DFT results

- HgTl2PbBr4 in C2/m, (100) plane strained biaxially by -0.5%: DFT (PBEsol) hole effective mass (harmonic mean over directions) 0.436 m_e, strain energy 0.146 meV atom⁻¹, ⟨σ∥⟩ (tension positive) -0.125 GPa
- corundum-type Mg4Ta2O9 in P-3c1, +1.5% (0001) biaxial strain, out-of-plane dimension fixed: r2SCAN meta-GGA (remark: doubtful) hole effective mass (harmonic mean over directions) 2.850 m_e